DFT-r2SCAN gives orthorhombic CSe2 [C2221] (remark: without LO-TO splitting) a highest optical phonon frequency at Γ of 662 cm⁻¹.